Calculated properties

Compound; Symmetry; Method; Result
Sr2Cu(BO3)2; C2/m; DFT-r2SCAN; bulk modulus B_0 80 GPa
GdBi3Cr4O12; Pm, No. 6; r2SCAN+U; ΔE_f -2.18 eV per atom
Rb2Zn3F8; C2/m, No. 12; DFT-r2SCAN; "electron effective mass for density of states calculations 0.54 m₀; 300 K effective density of conduction-band states N_C 1e+19 per cm³; energy distance from the lowest conduction band to the next 3.35 eV; hole mass 7.3 m₀; m*_DOS,h 8.9 m₀; hole effective density of states (Nv) at room temperature 6.7e+20 per cm³"
Cs5Cd2Tl11; Amm2, No. 38; DFT-r2SCAN; "zz component of the Cd electric-field-gradient tensor in its principal axis system -5.96 ×10²¹ V/m²; asymmetry parameter of the electric field gradient at Cd 0.21"